Crystal  Space group  Case  Functional  Remark  Result
tetragonal Ti4RuPd  P4/mmm  -  PBEsol  doubtful: the average over energy may be far from the value at the Fermi level itself, and can even change the other way  DOS within ~0.2 eV of E_F 0.674 states/eV per atom
tetragonal NbPt3  P4/mmm  at the lattice parameters of MoPt3  LDA  -  DOS within ~0.2 eV of E_F 0.709 states/eV per atom; mean Fermi velocity ⟨v_F⟩ 6.176 10⁵ m/s
cubic MnFe2Al  Fm-3m  at the lattice parameters of MnFe2Ga  HSE06  -  DOS within ~0.2 eV of E_F 0.623 states/eV per atom; spin polarisation of the electronic states near the Fermi level -63.89 %; maximum site-projected spin moment 4.012 μ_B
tetragonal TaSb2N3  P4/mmm  -  WC  -  DOS within ~0.2 eV of E_F 0.540 states/eV per atom